Simulation summary

[PBEsol] InSnCu4 (space group F-43m, cubic): incompressibility = 114 GPa
[PBEsol] CsNaCdSnS4 (space group I-4, tetragonal): incompressibility = 28 GPa
[LDA] ScPtAs (space group F-43m, cubic): incompressibility = 139 GPa
[MACE-MPA-0 (machine-learned potential)] Zr4PtCu (space group Cmmm): incompressibility = 144 GPa
[PET-MAD-S 1.6 (machine-learned potential)] Ba2SrBr6 (space group P-62m, hexagonal): incompressibility = 32 GPa
[PBEsol] Lu2HfN3 (space group P-3m1, trigonal): incompressibility = 219 GPa
[MACE-MPA-0+D3(BJ) (machine-learned potential)] Ca2ZnO3 (space group Pnma, orthorhombic): incompressibility = 110 GPa
[HSE06] Ba2Pd3Ga (space group Pmm2, orthorhombic): incompressibility = 49 GPa
[PBEsol] Ba2LuAsO6 (space group Fm-3m, cubic): incompressibility = 155 GPa
[HSE06] SrLuCo4Ge4 (space group Cmmm, orthorhombic): incompressibility = 121 GPa
[PBEsol] Al3NPSb (space group P3m1, trigonal): incompressibility = 74 GPa
[PET-OMAD-S (machine-learned potential)] ScPd2Ga2 (space group P-3m1, trigonal): incompressibility = 113 GPa
[PET-OMAD-S (machine-learned potential)] MgMoPd6 (space group P4/mmm, tetragonal): incompressibility = 178 GPa
[PBEsol] LaRhBN (space group P4/nmm): incompressibility = 181 GPa
[MACE-MPA-0 (machine-learned potential)] MgTi2Zn (space group P4mm) (remark: doubtful: it relaxed to a cell whose proportions differ from the given one's by over 8%): incompressibility = 80 GPa
[EAM (force field)] Ag5Cu (space group P4/mmm, tetragonal): incompressibility = 110 GPa
[PBEsol] Ag3NbSe3Te (space group R3m, rhombohedral): incompressibility = 26 GPa
[SevenNet-l3i5+D3(BJ) (machine-learned potential)] TiP2O6F2 (space group P-3, trigonal): incompressibility = 23 GPa
[PET-MAD-S 1.6 (machine-learned potential)] Nb3WCN2 (space group Imm2, orthorhombic): incompressibility = 270 GPa
[MACE-MPA-0 (machine-learned potential)] TiTaCr4 (space group F-43m, cubic): incompressibility = 194 GPa
[rev-vdW-DF2] LiSnP (space group P3m1, trigonal): incompressibility = 29 GPa
[rev-vdW-DF2] Cd3SnS2Se2 (space group Cmmm, orthorhombic): incompressibility = 63 GPa
[PET-MAD-S 1.6 (machine-learned potential)] LuInGa (space group P-6m2): incompressibility = 65 GPa
[PET-MAD-S 1.6 (machine-learned potential)] Ra2ZrTiO6 (space group Fm-3m, cubic): incompressibility = 144 GPa
[PET-OMat-S (machine-learned potential)] Ca2AgPtIn4 (space group Amm2, orthorhombic): incompressibility = 55 GPa
[SevenNet-l3i5 (machine-learned potential)] Mg3HgO4 (space group P4/mmm, tetragonal): incompressibility = 139 GPa
[rev-vdW-DF2] Rb2KIrBr6 (space group Fm-3m, cubic): incompressibility = 19 GPa
[r2SCAN] Zr10AgAu (space group C2/m, monoclinic): incompressibility = 100 GPa
[PBEsol+U] ScAuO2 (space group R-3m, rhombohedral): incompressibility = 156 GPa
[MACE-MPA-0 (machine-learned potential)] SrCaMgPAs (space group Cmc21, orthorhombic): incompressibility = 47 GPa
[HSE06] In3TiRh4 (space group P4/mmm, tetragonal): incompressibility = 183 GPa
[PBEsol] Sc6BiAs2Se3 (space group C2/m): incompressibility = 86 GPa